Compound & Functional & Al-F distance in the transition state (breaking bond) [Å] & Magnitude of the transition state's imaginary frequency (rigid slab) [cm-1] & Net Bader charge on the adsorbate in the transition state [e] & Zero-point correction to the forward barrier [eV] \\
\hline
dissociation of adsorbed Al(CH$_3$)F into adsorbed Al(CH$_3$) and F on Rh(100) & rev-vdW-DF2 & 2.47 & 193 & 0.63 & 0.03 \\
AlH$_3$F* → AlH$_3$* + F* on the Al-terminated D0₂₃ ZrAl$_3$(110) surface & rev-vdW-DF2 & 2.51 & 93 & -1.81 & -0.01 \\